Calculated properties

formula	space group	case	theory	E_strain [meV atom⁻¹]	shear stress σ_s [GPa]
As4Ga2In3P	No. 44	sheared by +6.75% between the [001] and [010] axes	optB88-vdW	14.17	2.537